Computed values

| Crystal | Functional | Remark | Log10 of the forward rate constant in s⁻¹ (200 °C, per site at unit coverages) | Log10 of the forward rate constant in s⁻¹ (300 °C, per site at unit coverages) | Log10 of the forward rate constant in s⁻¹ (400 °C, per site at unit coverages) | Log10 of the backward rate constant in s⁻¹ (300 °C, per site at unit coverages) |
|---|---|---|---|---|---|---|
| the reaction HI* + Br* → HBr* + I* on Mo(110) | harmonic transition-state theory on r2SCAN+rVV10//rev-vdW-DF2 | the same calculation in rev-vdW-DF2 missed its lab check on barriers | 10.7 | 11.0 | 11.2 | 11.8 |